| formula | space group | system | experiment | theory | theoretical minimum direct band gap [eV] |
|---|---|---|---|---|---|
| orthorhombic Ga3PSb2 | Imm2, orthorhombic | (010) biaxial strain, ε = -2.4% | - | GW (G₀W₀@PBE) | 0.896 |
| rhombohedral GeBi2Te4 | R-3m, rhombohedral | under 8 GPa pressure | GeBi2Te4 (R-3m) at ambient pressure: band gap = 0.2 eV (0 K) | HSE | 0.509 |
| In3Al2GaSe6 | - | sheet, uniaxial strain of +0.75% parallel to the shortest primitive vector | - | GGA-PBE | 1.617 |
| orthorhombic SiSe2 (silicon(IV) selenide) | Ibam, orthorhombic | in the unit cell of SiS2 | - | PBE0 | 3.231 |